According to ωB97M-V/SMD//B3LYP-D4 with no outer waters, [In(C10H13N2O8)(H2O)] in aqueous solution (capped trigonal prismatic, singlet, ligand bound by 2 amine N and 4 carboxyl O, protonated at carboxyl O; ligand, in any protonation state: ethylenediaminetetraacetate) has a smallest Wiberg bond index for carboxy O atoms bound to In of 0.21, a WBI_max for In–O(carboxyl) of 0.38, a WBO_min(In–N_amine, ligand) of 0.26, a maximal Wiberg bond index from In to a ligand amine N atom of 0.27 and an indium–water Wiberg bond order (WBO) of 0.28.